At the DFT-PBE level, ZrTiO₄ (space group P-4m2, No. 115) (at 2.5 GPa) (remark: doubtful) shows a hole mass (harmonic mean over directions) of 1.176 m_e.
According to DFT-PBE, TiMoSe₄ (space group Imma, No. 74) has a volume of 21.6 Å³/atom.